Computed values

| compound | space group | functional | result |
|---|---|---|---|
| Bi2HfF11 (bismuth hafnium fluoride) | Ibam | r2SCAN meta-GGA | Bi 6s partial density of states at the Fermi level per eV per Bi atom 0.50; Bi 6p partial density of states at the Fermi level per eV per Bi atom 0.018; Hf 5d partial density of states at the Fermi level per eV per Hf atom 0.084; F 2p partial density of states at the Fermi level per eV per F atom 0.17 |
| Sb2Sn3Te | Fddd | r2SCAN+rVV10 | Sn 5s partial density of states at the Fermi level per eV per Sn atom 0.16; Sn 5p partial density of states at the Fermi level per eV per Sn atom 0.25; Sb 5s partial density of states at the Fermi level per eV per Sb atom 0.027; Sb 5p partial density of states at the Fermi level per eV per Sb atom 0.47; Te 5s partial density of states at the Fermi level per eV per Te atom 0.019; Te 5p partial density of states at the Fermi level per eV per Te atom 0.43 |
| Ca2MnCu3Ge4 (calcium manganese copper germanide) | P-4m2 | r2SCAN meta-GGA | Ca 3d partial density of states at the Fermi level per eV per Ca atom 0.22; Mn 3d partial density of states at the Fermi level per eV per Mn atom 0.41; Cu 3d partial density of states at the Fermi level per eV per Cu atom 0.13; Ge 4s partial density of states at the Fermi level per eV per Ge atom 0.041; Ge 4p partial density of states at the Fermi level per eV per Ge atom 0.41 |
| Zr-Pt compound Zr3Pt2 | P4/mbm | r2SCAN meta-GGA | Zr 4d partial density of states at the Fermi level per eV per Zr atom 1.16; Pt 5d partial density of states at the Fermi level per eV per Pt atom 0.23 |
| CaPt3O4 | Pm-3n | r2SCAN meta-GGA | Ca 3d partial density of states at the Fermi level per eV per Ca atom 0.006; Pt 5d partial density of states at the Fermi level per eV per Pt atom 0.26; O 2p partial density of states at the Fermi level per eV per O atom 0.032 |
| Ca-Pt-Al-Sn compound Ca3PtAl3Sn2 | P-62m | r2SCAN meta-GGA | Ca 3d partial density of states at the Fermi level per eV per Ca atom 0.23; Pt 5d partial density of states at the Fermi level per eV per Pt atom 0.080; Al 3p partial density of states at the Fermi level per eV per Al atom 0.27; Sn 5s partial density of states at the Fermi level per eV per Sn atom 0.010; Sn 5p partial density of states at the Fermi level per eV per Sn atom 0.38 |
| AsBaSb2 | C2/m | r2SCAN+rVV10 | Ba 5d partial density of states at the Fermi level per eV per Ba atom 0.10; Sb 5s partial density of states at the Fermi level per eV per Sb atom 0.009; Sb 5p partial density of states at the Fermi level per eV per Sb atom 0.15; As 4s partial density of states at the Fermi level per eV per As atom 0.028; As 4p partial density of states at the Fermi level per eV per As atom 0.082 |
| MnRuGe4 (manganese ruthenium germanide) | I4/mcm | r2SCAN meta-GGA | Mn 3d partial density of states at the Fermi level per eV per Mn atom 0.084; Ru 4d partial density of states at the Fermi level per eV per Ru atom 0.088; Ge 4s partial density of states at the Fermi level per eV per Ge atom 0.020; Ge 4p partial density of states at the Fermi level per eV per Ge atom 0.058 |